Q: What does r2SCAN give for N at the fcc Cu Σ13 (510)[001] symmetric tilt boundary (on the Cu site under the strongest compression, 1 solute/0.98 nm²) (remark: this method missed its lab check)?
A: The segregation energy from an interstitial site in bulk Cu (negative if bound) is -0.34 eV.